{"compound": "TiZrN₂", "space_group": "P6̄m2, hexagonal", "method": "DFT-PBEsol", "lattice constant a [Å]": 3.046, "lattice constant c [Å]": 5.252}
{"compound": "Al₃Ga₂ScN₆", "space_group": "Cm, monoclinic", "system": "neutral vacancy on the nitrogen sublattice (site 2 of 6), 36-atom cell", "method": "RPBE", "remark": "doubtful", "net spin magnetic moment per cell [Bohr magnetons]": 0.333, "largest single-site spin moment (m_max) [Bohr magnetons]": 0.066}
{"compound": "B20 NiSi(001) slab", "system": "8.9 Å film", "measured": "NiSi (Pnma): work function = 4.84 eV", "method": "DFT-PBEsol", "work function φ [eV]": 4.78}
{"compound": "InGaS2", "space_group": "Pmn21", "system": "(100) surface, 7.6 Å film", "method": "DFT-PBEsol", "surface formation energy [J/m²]": 0.47}
{"compound": "chalcopyrite GaAgS₂(110) slab", "space_group": "I4̄2d, tetragonal", "system": "4.0 Å film", "method": "revPBE", "electron affinity χ [eV]": 3.58}
{"compound": "CaPbH₄(100) slab", "space_group": "Pmn2₁, orthorhombic", "system": "5.4 Å film", "method": "DFT-PBEsol", "surface formation energy [J/m²]": 0.51}
{"compound": "MoWTa₂", "space_group": "Immm, orthorhombic", "method": "DFT-PBEsol", "remark": "without LO-TO splitting", "top zone-centre optical mode [cm-1]": 231}
{"compound": "Ga₄CaBaP₄", "space_group": "P3̄m1, trigonal", "method": "DFT-r2SCAN", "D(E) averaged from about 0.2 eV below to about 0.2 eV above E_F [states/eV per atom]": 0.026}